Computed values

## TaSiTe (P4/nmm, tetragonal), atomically thin sheet, layer count 3
r2SCAN+D3(BJ) results
energy of cleavage: 0.6 J m-2

## Mo2Ti2NbS10 (Cm, monoclinic), atomically thin sheet, 1 layer thick
rVV10 results
energy of cleavage: 0.5 J m-2

## InGa2TeSe2 (Cm), sheet, 2 layers
r2SCAN+D3(BJ) results
energy of cleavage: 0.3 J m-2